Simulation summary

We ran r2SCAN+rVV10 on a surface O atom (bonded to 3 Ru, and to Ti of the adsorbate; 0.1 Å above the adsorbate-free surface's top heavy atom) beside intact adsorbed Ti(NMe2)4 on Ru(0001), with a quarter layer of O in hcp hollows (2×2) (coverage 0.99 per nm²) and found that its shortest bond length O-Ru is 1.98 Å, its longest bond length O-Ru is 2.08 Å and its bond length O-Ti (to the adsorbate) is 1.97 Å.